DFT results

r2SCAN ΔSCF on r2SCAN+rVV10 geometries run on am-SiO2 with a surface OH concentration of 4.1 per nm², C atom (bonded to 3 H and N; one of 8 alike) of intact adsorbed Zr(NMe2)4, coverage = 0.69/nm2 (remark: not checked against measurements; one small patch, and a learned potential made the glass; the surface is metastable, as it has a lower form; at best metastable, as a reacted form is lower) finished: C 1s core-electron binding energy shift (ΔCEBE) from C attached to 3 H and one N in gaseous Zr(N(CH3)2)4 = -0.26 eV, initial-state ΔBE of C 1s (reference: C bonded to 3 H and N in Zr(NMe2)4 vapor) = 0.44 eV, final-state (screening) part of the C 1s shift (relative to C bonded to 3 H and N in gaseous Zr(NMe2)4) = -0.70 eV